Calculated properties

r²SCAN+rVV10//rev-vdW-DF2 gives CH3N(CH3)CHCH(CH3)O adsorbed on Ni/Si-terminated NiSi(111) (remark: the same calculation in rev-vdW-DF2 missed its lab check) a formation energy (against CH4(g), H2O(g), NH3(g) and H2(g)) of 3.00 eV.
optB88-vdW//rev-vdW-DF2 predicts that CH3CH(CH3)O(ads) on Cu(111) (remark: the same calculation in rev-vdW-DF2 missed its lab check) has a formation energy (against CH4(g), H2O(g) and H2(g)) of 1.54 eV.
RPBE//rev-vdW-DF2 predicts that CH3C(CH)CH3(ads) on Ir(111) (remark: the same calculation in rev-vdW-DF2 missed its lab check; some starts fell apart, so it may be short-lived) has a formation energy (against CH4(g) and H2(g)) of 3.88 eV.
optB88-vdW//rev-vdW-DF2 predicts that hydrogen adatom on CN-precovered molybdenum (110) (4.6 × 10¹⁴ CN per cm²) (in-plane cell area 1.75 nm²) (remark: the same calculation in rev-vdW-DF2 missed its lab check on clean surfaces) has a formation energy (against H2(g)) of -0.48 eV.
RPBE//rev-vdW-DF2 gives CH3CO on Ni-terminated δ-Ni2Si(100), indexed with b < a < c (remark: the same calculation in rev-vdW-DF2 missed its lab check) a formation energy (against CH4(g), H2O(g) and H2(g)) of 2.45 eV.
DFT-r2SCAN gives Cl interstitial in amorphous In-Ga-Zn-O (In:Ga:Zn = 4:1:1) (at a site where it rests at charge -1 as a chloride ion, with Cl bonded to Zn at 2.43 Å, In at 2.49 Å, In at 2.70 Å, In at 2.97 Å, Fermi level at the conduction band minimum, against ½Cl2) (remark: a learned potential made the glass; not checked against measurements; one site in one model) a formation energy (charge -1) of -0.24 eV.
optB88-vdW//rev-vdW-DF2 gives Mo(PF3)2 bound to the (001) face of β-Mo2N terminated by both molybdenum and nitrogen (remark: the same calculation in rev-vdW-DF2 missed its lab check; some starts fell apart, so it may be short-lived) a formation energy (against Mo(s), HF(g), PH3(g) and H2(g)) of -4.82 eV.
DFT-r2SCAN predicts that the Ru adatom on hcp Ru(10-11) (most stable termination, unreconstructed) (remark: not checked against measurements; uses lower magnetic states in which it wasn't relaxed) has a formation energy (against the bulk) of 0.76 eV.
optB88-vdW//rev-vdW-DF2 predicts that SiHI on Co/Si-terminated CoSi2(110) (remark: the same calculation in rev-vdW-DF2 missed its lab check) has a formation energy (against SiH4(g), HI(g) and H2(g)) of -1.60 eV.
DD-PBE0 gives nitrogen substituting for oxygen in amorphous InGaZnO4 with a low density of 4.75 g/cm³ (relative to half a molecule each of N2 and O2, electron chemical potential at the CBM, O site with original nearest neighbours Ga at 1.83, 1.85 Å and Zn at 1.90 Å) (remark: a learned potential made the glass; not checked against measurements, and a related check on crystals missed; a single hole may be bound too weakly; one site in one model) a formation energy (charge 0) of 4.74 eV.
r²SCAN+rVV10//rev-vdW-DF2 predicts that atomic Al adsorbed on Al-terminated RuAl(100) precovered with 20.5 O per nm² (in-plane cell area 1.07 nm²) (remark: the same calculation in rev-vdW-DF2 missed its lab check on clean surfaces; the surface itself rearranges; an adsorbed state may be short-lived; the layer has a lower arrangement that the search missed; may include a further rebuilding of the surface) has a formation energy (against Al(s)) of -2.95 eV and a change in adsorption energy from the clean surface (positive if weaker) of -4.00 eV.
optB88-vdW//rev-vdW-DF2 predicts that SiH adsorbed on Ru/Si-terminated CsCl-type RuSi(110) (remark: the same calculation in rev-vdW-DF2 missed its lab check) has a formation energy (against SiH4(g) and H2(g)) of -0.33 eV.
optB88-vdW//rev-vdW-DF2 predicts that Pt(CH2CHCH) adsorbed on Si-terminated PtSi(011) (axes b < a < c) (remark: the same calculation in rev-vdW-DF2 missed its lab check) has a formation energy (against Pt(s), CH4(g) and H2(g)) of 2.46 eV.
DFT-r2SCAN gives F interstitial in amorphous In-Ga-Zn-O (In:Ga:Zn = 1:1:4) (at a site where it rests at charge -1 as a fluoride ion, with F bonded to Zn at 2.04 Å, Zn at 2.26 Å, Zn at 2.43 Å, In at 2.50 Å, Fermi level at the conduction band minimum, against ½F2) (remark: a learned potential made the glass; not checked against measurements; one site in one model) a formation energy (charge -1) of -3.36 eV.
r²SCAN+rVV10//rev-vdW-DF2 gives SiI3 adsorbed on Si-terminated ZrSi2(021) (axes c < a < b) (remark: the same calculation in rev-vdW-DF2 missed its lab check; some starts fell apart, so it may be short-lived) a formation energy (against HI(g), SiH4(g) and H2(g)) of -3.64 eV.
DFT-r2SCAN gives an O vacancy holding one H in amorphous In-Ga-Zn oxide (In:Ga:Zn = 2:1:1) (mean over sites, Fermi level at the conduction band minimum, against ½O2 and ½H2) (remark: a learned potential made the glass; not checked against measurements; some of its traps are shallow in r2SCAN, and may ionise in a larger cell) a formation energy (charge -1) of 5.14 eV.
DFT-r2SCAN predicts that substitutional N on the O site in amorphous In-Zn-O (In:Zn = 1:1) (fourfold oxygen site, In–O bonds of 2.10, 2.14, 2.17 and 2.18 Å before substitution, ε_F at the CBM, ½N2 and ½O2 as references) (remark: a learned potential made the glass; not checked against measurements, and a related check on crystals missed; one site in one model) has a formation energy (charge +1) of 4.87 eV and a formation energy (charge -1) of 4.35 eV.
optB88-vdW//rev-vdW-DF2 predicts that SiH2N(CH3)2 adsorbed on Si/Ti-terminated Ti5Si3(0001) (remark: the same calculation in rev-vdW-DF2 missed its lab check; the program warned about an electronic state) has a formation energy (against CH4(g), NH3(g), SiH4(g) and H2(g)) of -1.23 eV.
r²SCAN+rVV10//rev-vdW-DF2 gives cyclo[CCH(O)CHCCHCH]* on W(110) (remark: the same calculation in rev-vdW-DF2 missed its lab check) a formation energy (against H2O(g), CH4(g) and H2(g)) of 5.52 eV.
DD-PBE0 gives a single N2 molecule in an interstitial position in amorphous 1:2 Ga-Zn oxide (void-adjacent site, q = 0 geometry: N2 molecule, no metal bond on one N, d(N–Zn) = 2.47 Å for the other, E_F = E_CBM, referenced to gas-phase N2) (remark: a learned potential made the glass; not checked against measurements; without dispersion; one site in one model) a formation energy (charge 0) of 0.93 eV.
DFT-HSE06 predicts that F interstitial in amorphous In-Ga-Zn-O (In:Ga:Zn = 3:1:1) (mean over 4 sites with 2 In around the defect's anion, Fermi level at the conduction band minimum, against ½F2) (remark: a learned potential made the glass; not checked against measurements) has a formation energy (charge -1) of -2.93 eV.
HISS gives V_O near the interfaces of a Hf0.5Zr0.5O2/SiO2 bilayer on Si(001) (2.2 Å into the amorphous SiO2 from interface 1, the upper (001) face of Si against SiO2, at a site bonded to 2 Si, Fermi level at the VBM of Si, against O2 molecules) (remark: one site in one model; not converged with the cell's size; not checked against measurements) a formation energy (charge +2) of 7.44 eV and a formation energy (charge +1) of 6.69 eV.
RPBE//rev-vdW-DF2 gives SiH3 adsorbed on Si-terminated C54-TiSi2(111) precovered with 4.4 CH3CH(CH3)O per nm² (1.36 nm² cell) (remark: the same calculation in rev-vdW-DF2 missed its lab check on clean surfaces; the surface itself rearranges; an adsorbed state may be short-lived; the layer has a lower arrangement that the search missed; the search may have missed a lower arrangement of the layer) a formation energy (against SiH4(g) and H2(g)) of 1.12 eV and a change in adsorption energy from the clean surface (positive if weaker) of 1.10 eV.
rev-vdW-DF2 gives AlH(acac) adsorbed on Ni(111) (acac: acetylacetonate) (remark: this method missed its lab check) a formation energy (against Al(s), CH4(g), H2O(g) and H2(g)) of 1.78 eV.